Simulation summary

Q: What does r2SCAN give for a Zn atom (bonded to 4 O; 2.38 Å from the defect) at interstitial H (charge +1; as a hydroxyl; nearest metals Ga at 2.4 Å, Zn at 2.4 Å, Zn at 2.6 Å, Zn at 2.9 Å and Zn at 3.2 Å) in amorphous InGaZnO4 (cooled at 270 K/ps) (remark: not checked against measurements; a learned potential made the glass; without the cell's charged background, about 0.2 eV higher per unit of positive charge; with the core hole its sign may differ)?
A: The initial-state Zn 1s core-level binding energy shift relative to the Zn average in the defect-free film is 0.23 eV and the defect-induced initial-state shift in the Zn 1s binding energy of the same atom is 0.36 eV.